spinel iron chromite | vdW-DF-cx | shear modulus (isotropic average) 57.8 GPa | isotropic modulus of elasticity E 157 GPa | ν (polycrystalline) 0.362 | elastic tensor component C11 250 GPa | elastic tensor component C12 161 GPa | elastic tensor component C13 161 GPa [experiment: shear modulus 104.9 GPa (chromite, spinel, single crystal, 298 K), C11 322 GPa (chromite, spinel, single crystal, 298 K), C12 143.7 GPa (chromite, single crystal, 298 K)]